Calculated properties

| formula | case | method | remark | initial-state Zn 1s binding-energy shift (relative to its element's mean in the defect-free film) [eV] | initial-state Zn 1s binding-energy shift (relative to the same atom without the defect) [eV] |
|---|---|---|---|---|---|
| amorphous In-Zn oxide (In:Zn = 1:1) | Zn atom (bonded to 4 O; 2.35 Å from the defect) at an O vacancy (charge +2; the missing O was bonded to 2 In and 2 Zn; nearest metals In at 2.1 Å, In at 2.2 Å, Zn at 2.4 Å, Zn at 2.7 Å and Zn at 3.3 Å) | DFT (r2SCAN) | not checked against measurements; a learned potential made the glass; without the cell's charged background, about 0.2 eV higher per unit of positive charge; with the core hole its sign may differ | 0.22 | -0.18 |